First-principles data

Ti4Pt5Zn (P4/mmm) by r2SCAN meta-GGA → enthalpy of formation -0.92 eV/atom